formula & case & method & remark & net Mo loading per cycle at T = 100 °C [atoms/nm²] & net Mo loading per cycle at T = 200 °C [atoms/nm²] & net Mo loading per cycle at T = 300 °C [atoms/nm²] \\
\hline
thermal ALD of Mo on Mo(110) from MoBr4, then H2O & doses: 10 Pa for 2 s then 100 Pa for 10 s, with 5 s purges & a mean-field microkinetic model on optB88-vdW//rev-vdW-DF2 (worse than guessing on published processes) & this model missed its lab check; saturation is unsure, as dense layers rebuild the surface; no growth of Mo, with solid MoBr2 favoured; that may be false, as this functional puts deposition too far uphill & 0.00 & 0.00 & 0.00 \\